- an O vacancy near the interface of amorphous Al2O3 on amorphous InGaZnO4, 6.4 Å into the amorphous InGaZnO4 from interface 1, at a site bonded to 2 In + 2 Zn: DFT-HSE06 (remark: one site in one model; a metastable level; the glass itself may hold the carrier; this method missed its lab check; includes rebonding) vertical charge transition level above the VBM of amorphous InGaZnO4 (charge +1 → 0) 3.01 eV, relaxation energy after the vertical transition from charge +1 to 0 0.59 eV, vertical charge transition level above the VBM of amorphous InGaZnO4 (charge 0 → +1) 1.16 eV, relaxation energy after the vertical transition from charge 0 to +1 1.25 eV, offset ΔQ of the potential energy minima in the configuration coordinate diagram, +1/0 8.1 amu^½ Å
- SiF(CH3)3 adsorbed on Ru(0001): detailed balance with unit sticking on rev-vdW-DF2 (remark: this method missed its lab check on binding energies) log10 of the rate constant for desorption in s⁻¹ at 200 °C 11.3, log10 of the rate constant for desorption in s⁻¹ at 300 °C 11.9, log10 of the rate constant for desorption in s⁻¹ at 400 °C 12.4